Simulation summary

DD-PBE0 on HSE06 geometries predicts that Mg_Si–As_Si in α-quartz SiO2 (space group P3221, no. 154) (charge 0, spin 1/2, about C1 symmetry, nucleus: O with 1 Si at 1.61 Å and 1 Mg at 1.90 Å, with the most spin) (remark: HSE06, which gave the structure, may spread the hole too far) has a ¹⁷O A_iso of -50.3 MHz, an axial component of the ¹⁷O hyperfine tensor, (A∥ − A_iso)/2 of -106 MHz, a ¹⁷O nuclear quadrupole coupling e²Qq/h of -11.8 MHz and a Voronoi spin population of the atom of 0.682 electrons.